First-principles data

Compound & Symmetry & Case & Theory & Result \\
\hline
trigonal N$_3$Nb$_2$Ta & No. 164 & under an applied pressure of 10 GPa & rSCAN & density of states within about 0.2 eV of the Fermi level 0.418 states/eV per atom \\
trigonal MoW$_2$ & No. 164 & +0.75% isotropic strain within the (0001) plane & PBE & density of states within about 0.2 eV of the Fermi level 0.500 states/eV per atom; mean Fermi velocity 7.759 10⁵ m/s \\